Computed values

| Compound | Symmetry | Case | Functional | Remark | Result |
|---|---|---|---|---|---|
| In-Ga-O in the amorphous phase (In:Ga at. ratio 3:1) | - | In atom (bonded to 4 O; 3.72 Å from the defect) at interstitial H (charge -1; as H on metal; nearest metals In at 1.9 Å, In at 2.0 Å, In at 3.2 Å, In at 3.4 Å and In at 3.5 Å) | r2SCAN meta-GGA | not checked against measurements; a learned potential made the glass; usually not the lowest form at this charge; without the cell's charged background, about 0.2 eV higher per unit of positive charge; with the core hole its sign may differ | In 1s binding energy shift without final-state effects, relative to the In average in the defect-free film 0.05 eV; initial-state In 1s core-level shift (CLS) from the same atom's binding energy in the pristine structure -0.02 eV |
| indium arsenide InAs | - | C replacing In, charge state +1 | PBEsol (partly with r2SCAN force constants) + T-matrix | not checked against measurements; the defect's scattering is probably a little low; a weak resonance can come from the cell's size; from a small supercell, whose images affect the defect strongly; the host's gap nearly or wholly closes in this functional | phonon-scattering resonance frequency f_res 2.5 THz |
| reaction Mo((CH3)3CN)(N(CH3)2)* → Mo((CH3)3CN)* + N(CH3)2* on Mo(111) | - | - | r2SCAN+rVV10//rev-vdW-DF2 | this method puts whole depositions too far uphill | reaction energy relative to isolated adsorbed species, without coadsorbate interactions 0.37 eV |
| low-density amorphous structure of InGaZnO4 at 4.75 grams per cubic centimetre | - | O atom (bonded to 2 Ga and 1 Zn; 3.89 Å from the defect) at an O vacancy (charge +2; the missing O was bonded to 1 In, 1 Ga and 1 Zn; nearest metals In at 2.3 Å, Zn at 2.4 Å, Ga at 2.7 Å, Zn at 2.9 Å and Zn at 3.5 Å) | r2SCAN meta-GGA | not checked against measurements; a learned potential made the glass; includes a lasting rearrangement of the glass; without the cell's charged background, about 0.2 eV higher per unit of positive charge; with the core hole its sign may differ | O 1s binding energy shift without final-state effects, relative to the O average in the defect-free film 0.19 eV; initial-state O 1s core-level shift (CLS) from the same atom's binding energy in the pristine structure 0.10 eV |
| Hf0.5Zr0.5O2:In (Pca2₁, 18.8% cation-site substitution, 4.69% of O sites vacant for charge balance) | - | zero stress, one Hf13Zr13In6O61 special quasirandom structure (SQS) | r2SCAN meta-GGA | the polar phase is strongly distorted; a more distorted form of the stress-free polar phase is lower | ε_r^S (static, mean) 26.1; low-frequency dielectric constant along [100], the long axis, at constant strain 23.1; static dielectric constant along b at fixed strain 26.7; low-frequency dielectric constant along [001], the polar axis, at constant strain 28.5 |
| BN | F-43m | interstitial Zn | r2SCAN with HSE06 band edges | a lower state may be missing; the guest may have taken a host atom's site; not converged with the cell's size; the host's gap may be too narrow | acceptor ionization energy (0/−1) 4.28 eV; (0/−1) acceptor level below the conduction band 1.51 eV; (−1/−2) double acceptor level above the valence band 5.15 eV; (−1/−2) double acceptor level below the conduction band 0.64 eV |
| the gas-phase dissociative ionization e⁻ + SnCl2(NMe3) → SnCl2 + NMe3⁺ + 2 e⁻ | - | - | ωB97M-V//ωB97X-D3(BJ) | not checked against measurements | thermodynamic threshold energy at 0 K 8.89 eV |
| gaseous CHCl2Br | - | name: bromodichloromethane | ωB97X-D3(BJ) | - | zero-point energy 0.540 eV; min. harmonic vib. freq. 220 cm-1; highest harmonic frequency 3210 cm-1 |
| polar o-phase ZrO2 with Si replacing 6.25% of the cations plane by plane, in adjacent cation planes normal to its b axis | - | Zr30Si2O64 cell at zero stress, coherent polarization reversal along the Pbcm pathway, O ions moving across the cation planes | HSE06 on r2SCAN+rVV10 geometries | not checked against measurements | barrier height for polarization switching 215.7 meV per formula unit |
| HfI4 adsorbed on the Ru(0001)(2×2)-O surface with O in hcp hollows at 1/4 ML | - | 0.99 intact molecules per nm² | r2SCAN+rVV10 | not checked against measurements; partly dissociated, with a bond stretched by over 18%; a bond of the surface opens | E_ad (negative values indicate attraction to the surface) -4.64 eV |
| ZrO2:Be (Pca2₁, 3.12% cation-site substitution, 1.56% of O sites vacant for charge balance) | - | zero stress, single Zr31BeO63 SQS, single domain, axis 1 ∥ long axis, axis 3 ∥ P (fluorite reference) | r2SCAN+rVV10 | not checked against measurements | d33,f with in-plane substrate clamping, along c -6.31 pm/V |
| the gas-phase dissociative ionization e⁻ + MoHF5 → MoF5⁺ + H + 2 e⁻ | - | - | ωB97M-V//ωB97X-D3(BJ) | not checked against measurements | thermodynamic threshold energy at 0 K 11.29 eV |
| α-quartz SiO2 | P3221 | Zr replacing Si adjacent to an interstitial H atom, charge 0, spin 1/2, about C1 symmetry, nucleus: Si with 4 O at 1.61 to 1.62 Å, 4.93 Å from the atom with the most spin | HSE06 hybrid DFT | this charge is never the stable one | atomic spin population (Voronoi partitioning) 0.004 electrons; local s-channel spin population (PAW-sphere projection) 0.002 electrons; N_p↑ − N_p↓ in the atom's PAW sphere 0.002 electrons |
| rutile TiO2 with 2 Al_Ti and 1 V_O per 8-f.u. cell | - | lowest-energy arrangement considered, (110) film with in-plane lattice parameters fixed to those of SnO2, SG P1 | r2SCAN+rVV10 | not checked against measurements | VBM O fraction 0.97; fractional contribution of titanium to the conduction band edge 0.94; fractional contribution of oxygen to the conduction band edge 0.05 |
| interstitial H in amorphous In-Ga-Zn oxide (In:Ga:Zn = 3:1:1) | - | mean over sites | r2SCAN meta-GGA | a learned potential made the glass; not checked against measurements | lowest single-hop barrier for proton transfer to another O, charge +1 0.60 eV |
| sinoite (Si2ON2) | - | Ag replacing Si | DD-RSH-CAM | the carriers may be the host's own; a charge may not be stable | lower end of the stable charge-state range -5 e |
| gaseous WMe5 | - | name: pentamethyltungsten | binary-encounter-Bethe (BEB) theory on Hartree-Fock orbitals with an ωB97M-V threshold | not checked against measurements; Hartree-Fock's electronic state may differ from DFT's | electron-impact ionization rate constant (Maxwellian EEDF, T_e = 2 eV) 7.6e-16 m³/s; electron-impact ionization rate constant (Maxwellian EEDF, T_e = 3 eV) 4.9e-15 m³/s; electron-impact ionization rate constant (Maxwellian EEDF, T_e = 5 eV) 2.9e-14 m³/s; electron-impact ionization rate constant (Maxwellian EEDF, T_e = 10 eV) 1.5e-13 m³/s |
| fluorinated silicate glass (SiOF) containing 7 at.% F (Si36F8O68 cell) | - | one N2 molecule, most stable site in a single supercell, center 3.04 Å from the nearest unperturbed host atom, shortest guest–host distance d(N–F) = 3.05 Å | PBE0-D3(BJ) on r2SCAN+rVV10 geometries | not checked against measurements; the glass is a bond-switching model | insertion energy (from the gas phase, negative when bound) -0.24 eV |
| Al(CH3CH(CH2)CH3)3 adsorbed on Al/Ni-terminated NiAl(110) precovered with 7.3 CO per nm² | - | lateral cell area: 1.64 nm² | rev-vdW-DF2 | it may split as it lands | q_ads (Bader) 0.11 e; ΔΦ (after minus before adsorption) 0.02 eV; largest harmonic frequency of the adsorbed species 3020 cm-1 |
| SnCl4 on Si(100)-(2×1) where every dimer carries one OH on one atom and one H on the other, the OH always on the same side of the row | - | coverage 0.85 per nm², reacted: split into SnCl3 (on Si) and Cl (on Si), 1 Sn-Cl bond opened | r2SCAN+rVV10 | not checked against measurements; other products may be lower | reactive adsorption energy from the gas (negative if exothermic) -1.48 eV |
| gaseous TiF⁺ | - | triplet, cation of: titanium monofluoride | ωB97X-D3(BJ) | - | zero-point energy 0.047 eV; vibrational frequency (harmonic) 764 cm-1 |
| loss of O⁺ from gas-phase VOBr⁺ leaving neutral VBr | - | - | ωB97M-V//ωB97X-D3(BJ) | not checked against measurements | ΔE of dissociation at 0 K 11.24 eV |
| wurtzite Al0.75Sc0.25N with 12.5% Be on the cation sublattice compensated by V_N on 4.17% of N sites | - | zero stress, one Al30Sc12Be6N46 special quasirandom structure (SQS) | DFT (PBEsol) | - | clamped static relative permittivity perpendicular to the c axis 10.15; static dielectric tensor component ε_33 at fixed strain 14.63 |
| O vacancy with added N near the amorphous HfO2/amorphous InGa3Zn2O8 interface | - | d_int = 2.5 Å (in a-InGa3Zn2O8, from interface #1) | HSE06 hybrid DFT | one site in one model; includes a wider rearrangement of the stack; a lower structure may be missing; its depth differs with its charge; not checked against measurements | ΔE_pass relative to N2 molecules, E_F at mid-gap of a-InGa3Zn2O8 (negative = exothermic) 0.39 eV; passivation reaction energy with NH3 as source and 3/2 H2 as by-product, E_F at mid-gap of amorphous InGa3Zn2O8 (negative if exothermic) 1.50 eV |
| N_O defect in a-Ga-Zn-O (Ga/Zn = 1/5) | - | Fermi level at the conduction band edge, reference states ½N2 and ½O2, oxygen site with original nearest neighbors Ga (1.80 Å) and Zn (1.89, 1.98 Å) | HISS | a learned potential made the glass; not checked against measurements, and a related check on crystals missed; one site in one model | E_form, charge state +1 6.57 eV; E_form, charge state -1 4.26 eV |
| amorphous 2:1:2 indium-gallium-zinc oxide | - | Zn atom (neighbours O at 1.85, 1.91 and 2.10 Å; nearest metal Zn at 2.73 Å; 1.89 Å from the defect) at an O vacancy (charge +1; the missing O was bonded to 1 In and 3 Zn; nearest metals Zn at 1.6 Å, Zn at 1.9 Å, In at 2.5 Å, Zn at 3.2 Å and Zn at 3.5 Å) | r2SCAN meta-GGA | a learned potential made the glass; this form is never the stable one in HSE06 | l = 0 component of the spin population in the atom's PAW augmentation sphere 0.034 electrons; n_p↑ − n_p↓ within the atomic PAW sphere 0.040 electrons; on-site d spin population (PAW sphere) 0.015 electrons |
| In-Zn-O in the amorphous phase (In:Zn at. ratio 1:1) | - | O atom (bonded to 3 In and 1 Zn; 3.30 Å from the defect) at interstitial H (charge +1; as a hydroxyl; nearest metals In at 2.5 Å, In at 2.7 Å, In at 2.7 Å, Zn at 2.8 Å and Zn at 2.9 Å) | LAK on r2SCAN geometries | such values missed their lab check; a learned potential made the glass; includes a lasting rearrangement of the glass | nuclear quadrupole coupling constant C_Q of ¹⁷O -2.07 MHz |
| aqueous Si(NH2)3-NHSi(CH3)3 + OH⁻ reaction (Si–N cleavage, SiCN cluster model) | - | with 3 extra explicit water molecules and 1 M etchant, via an associative route | PBE0-D3(BJ)/SMD//B3LYP-D4 | this method missed its lab check; the change with temperature is unreliable; ωB97M-V's Si-N barriers are far below those from measured etch rates | per-bond log10 TST rate (rate in s⁻¹) for 1 M etchant at T = 80 °C -0.2 |
| gaseous SF5 | - | name: sulfur pentafluoride | binary-encounter-Bethe (BEB) theory on Hartree-Fock orbitals with an ωB97M-V threshold | not checked against measurements | total electron impact ionisation cross-section at 12 eV 0.0141 Å²; total electron impact ionisation cross-section at 15 eV 0.102 Å²; total electron impact ionisation cross-section at 20 eV 0.361 Å²; total electron impact ionisation cross-section at 30 eV 2.22 Å²; total electron impact ionisation cross-section at 50 eV 4.80 Å²; total electron impact ionisation cross-section at 70 eV 6.07 Å² |
| reaction Ti(CH3CH(CH3)O)4(g) + 3/2 [AlCl3]2(g) + 5/2 H2(g) → Al3Ti(s) + 4 CH3C(CH3)O(g) + 9 HCl(g) | - | - | ωB97M(2) with measured sublimation enthalpies and rev-vdW-DF2's formation energy of the solid | the same calculation in ωB97M-V missed its lab check | enthalpy of reaction at 298 K 16.16 eV |
| clean (110)-oriented RuAl surface | - | F atom (bonded to C) of intact adsorbed CF, at a coverage of 1.00/nm² | PBEsol ΔSCF on r2SCAN+rVV10 geometries | its lab check passed, but had no case like this; at best metastable, as a reacted form is lower | Fermi-referenced F 1s XPS binding energy calibrated to a single measured peak 686.03 eV |
| the gas-phase reaction Si(iBu)(NMe2)3 → Si(NMe2)3 + iBu | - | - | ωB97M-V//PBE0-D3(BJ) | - | bond dissociation enthalpy at 298 K 382.7 kJ/mol; Gibbs free energy change of the reaction at 298 K and 1 bar 315 kJ/mol; Gibbs free energy change of the reaction at 500 K and 1 bar 268 kJ/mol; Gibbs free energy change of the reaction at 700 K and 1 bar 222 kJ/mol |